First-principles data

Q: What does r²SCAN molecular dynamics give for the recoil ejection of HfBr from the surface of hydroxylated monoclinic HfO2(001), with 7.6 bridging OH per nm², then modified (OH replaced by Br: 5.7 per nm²) (kick along the outward normal to the group HfBr as a whole with ligands that it shared with its neighbours, which has 4 Hf-O, 1 Hf-Br and 1 Br-Hf bonds to the surface and whose Hf lies 2.67 Å below the highest atom, 1.06 nm² cell at 0 K, one trajectory after a recoil of 15.82 eV, the departing fragment being the kicked atoms with any ligands that hung on them, less any that have broken away) (remark: may be off, as the trajectory didn't conserve energy well)?
A: The sphere-integrated spin magnetization of the escaping fragment at 16.3 fs is 0.00 Bohr magnetons, the sphere-integrated spin magnetization of the escaping fragment at 31.3 fs is 0.00 Bohr magnetons, the sphere-integrated spin magnetization of the escaping fragment at 50.8 fs is 0.00 Bohr magnetons, the sphere-integrated spin magnetization of the escaping fragment at 71.8 fs is 0.00 Bohr magnetons, the sphere-integrated spin magnetization of the escaping fragment at 98.8 fs is 0.00 Bohr magnetons and the sphere-integrated spin magnetization of the escaping fragment at 128.8 fs is 0.00 Bohr magnetons.